{"formula": "α-cristobalite SiO2(101) surface with 4.9 single silanol groups per nm²", "case": "band of the O-H stretch of weakly hydrogen-bonded OH bonded to Si (the higher in wavenumber of 2 such; 2 modes per cell) at the reacting site before the step O-H* + HfCp(NMe2)3 → O-Hf(NMe2)3* + CpH, A_cell = 1.6 nm²", "xc": "r²SCAN+rVV10", "remark": "such values missed their lab check in r2SCAN+rVV10; rough for a hydrogen-bonded group", "anharmonic wavenumber (Morse estimate) [cm-1]": 3582}
{"formula": "β-Si3N4(0001) with 6.0 NH2 and 6.0 NH per nm²", "case": "band of the N-H stretch of hydrogen-bonded NH2 bonded to Hf and Si (one mode per cell) at the reacting site before the step N-HfCl3* + NH3 → N-HfCl2(NH2)* + HCl (earlier: HfCl4 binds at N-H and loses Cl as HCl), 1.5 nm² cell", "xc": "r²SCAN+rVV10", "remark": "such values missed their lab check in r2SCAN+rVV10; rough for a hydrogen-bonded group", "anharmonic wavenumber (Morse estimate) [cm-1]": 3144}